Calculated properties

BAl₃P₂As₂ (Pmm2, No. 25)
functional: DFT (PBE)
E_f: -0.30 eV per atom

BaNCSCl (P2₁/m, No. 11), +1.5% uniaxial strain parallel to [010]
functional: DFT (PBE)
lowest zone-center optical phonon frequency (negative if imaginary): 56.03 cm⁻¹
average high-frequency dielectric constant: 3.312
polarization-averaged long-wavelength refractive index: 1.820

La₄InSnSi₄ (P4/m, No. 83)
functional: PET-OMAD-S (machine-learned potential)
volume per atom: 24.2 Å3/atom

half-Heusler MgAuSn (F4̄3m, No. 216)
functional: DFT (r2SCAN)
E_f: -0.48 eV per atom